[r2SCAN+D3(BJ)+SOC] Sc3B5N8 (space group P3m1): calculated band gap = 0.0 eV
[DFT-r2SCAN] wurtzite magnesium telluride (space group P6_3mc): calculated band gap = 3.2 eV [measured: band gap 3.49 eV (β, wurtzite, direct)]
[rev-vdW-DF2] GaGe2S5Sc (space group P3m1), pressure: 8 GPa: calculated band gap = 0.0 eV
[WC] RhCo2Al3 (space group P-3m1): calculated band gap = 0.0 eV
[r2SCAN+rVV10] tetragonal bismuthyl bromide (space group P4/nmm): calculated band gap = 2.5 eV [measured: optical gap 2.64 eV (powder, indirect, diffuse reflectance Tauc plot)]
[GW (G₀W₀@PBE)] zinc-blende CdS (space group F-43m), -3% biaxial strain in the (111) plane: calculated band gap = 1.7 eV [measured: unstrained CdS (zincblende, F-43m): band gap 2.53 eV (0 K, direct)]
[HSE06@PBE] strontium zirconium oxide (space group Imma), under +3.6% shear between [010] and [001]: calculated band gap = 5.5 eV
[DFT (LDA)] GaSc3N4 (space group P-43m): calculated band gap = 2.0 eV